Simulation summary

At the LAK on r2SCAN geometries level, an O atom (bonded to 1 In, 1 Ga and 2 Zn; 3.96 Å from the defect) at interstitial H (charge -1; as H on metal; nearest metals Zn at 1.7 Å, In at 2.0 Å, Ga at 2.4 Å, Zn at 3.0 Å and Ga at 3.1 Å) in InGaZnO4 (amorphous, quench rate = 3 K/ps) (remark: such values missed their lab check; a learned potential made the glass; usually not the lowest form at this charge) shows a ¹⁷O C_Q of 3.27 MHz.
At the ωB97M-V//r2SCAN+rVV10 level, AlMe2Cl adsorbed on chlorinated monoclinic HfO2(-111), with 2.3 terminal Cl and 6.9 bridging Cl per nm² (coverage 0.76 per nm², intact) (remark: not checked against measurements) shows a ΔE_ads relative to ½ [Al(CH3)2Cl]2(g) of -0.15 eV.
According to HSE06 on r2SCAN+rVV10 geometries, Sb-substituted polar orthorhombic ZrO2 with Sb on 12.5% of cation sites and 3.12% of the O sites vacant to compensate it (stress-free, one quasi-random Zr28Sb4O62 cell, lowest unconstrained path found for polarization reversal in 32 formula units) (remark: not checked against measurements; its saddle is one of uniform reversal) has a switching barrier E_b of 24.9 meV per formula unit.
At the PBEsol level, pseudomorphic Mo on Al(100) (remark: the same calculation in r2SCAN+rVV10 missed its lab check on wetting; a layer relaxed to another structure in this method) shows a ΔE per atom for adding monolayer 2 from unstrained bulk metal of 0.42 eV and a ΔE per atom for adding monolayer 3 from unstrained bulk metal of 0.28 eV.
At the r2SCAN level, an O atom (bonded to 1 In, 1 Ga and 2 Zn; 3.13 Å from the defect) at interstitial H (charge -1; as a hydroxyl; nearest metals Zn at 2.3 Å, Zn at 2.3 Å, Ga at 2.5 Å, Ga at 2.8 Å and In at 3.0 Å) in amorphous phase of In-Ga-Zn-O with 1:1:2 cation stoichiometry (remark: not checked against measurements; a learned potential made the glass; metals trap two of the electrons, and in HSE06 such forms are almost never as stable as charge +1; without the cell's charged background, about 0.2 eV higher per unit of positive charge; with the core hole its sign may differ) shows an initial-state contribution to the O 1s binding energy shift from the average over O atoms in the defect-free film of -0.01 eV and a change in the atom's initial-state O 1s binding energy on introducing the defect of -0.13 eV.
According to ωB97M-V//ωB97X-D3(BJ), the gas-phase ion-pair formation e⁻ + Bi(NMe2) → Bi⁺ + NMe2⁻ + e⁻ (remark: not checked against measurements; a ground state's spin is unsure; an atom's spin-orbit lowering may be too small) has a 0 K thermochemical limit for the reaction of 8.31 eV.
At the RPBE//r2SCAN+rVV10 level, the reaction O-H* + SiMe3(NMe2) → O-SiMe3* + HNMe2 (first ligand exchange) on hydroxylated monoclinic ZrO2(-111), with 2.3 terminal OH, 2.3 bridging OH and 2.3 H2O per nm² (1.33 nm² cell) (remark: r2SCAN+rVV10 missed its lab check on barriers) shows a transition-state energy above the adsorbed reactants of 0.60 eV, a barrier height measured from the separated reactants of 1.09 eV, an E(TS) − E(adsorbed products) of 0.78 eV and an overall barrier E_b (biggest climb from any state to a downstream state, up to and including desorption) of 1.27 eV.
At the RPBE//r2SCAN+rVV10 level, the reaction SiH4(g) → SiH3* + H* (dissociative adsorption) at the two atoms of one dimer (bare Si and bare Si) on bare Si(001)-2×1 surface (2.36 nm² cell) (remark: r2SCAN+rVV10 missed its lab check on barriers) shows a transition-state energy relative to the adsorbed state of 0.28 eV, an E_TS − E(separated reactants) of 0.29 eV and an E_a,rev of 1.94 eV.